DFT results

monoclinic IGZO (space group P2/m, #10), Zn on the Ga site (Zn_Ga), Ga and Zn ordered in rows, charge 0, spin 1/2, about Cs symmetry, nucleus: Zn with 4 O at 1.94 to 1.98 Å, part of the defect, 2.52 Å from the atom with the most spin
functional: DFT-HSE06
remark: the isotropic part lacks core polarization
⁶⁷Zn isotropic hyperfine interaction A_iso: -20.3 MHz
axial component (A∥ − A_iso)/2 of the ⁶⁷Zn hyperfine tensor: 2.24 MHz

zincite (zinc oxide), Ru replacing Zn (Ru_Zn), charge +3, spin 1/2, about Cs symmetry, nucleus: Zn with 4 O at 1.96 to 2.08 Å, 3.42 Å from the atom with the most spin
functional: PBEsol on HSE06 geometries
remark: the isotropic part lacks core polarization
⁶⁷Zn isotropic hyperfine interaction A_iso: 7.10 MHz
axial component (A∥ − A_iso)/2 of the ⁶⁷Zn hyperfine tensor: 1.26 MHz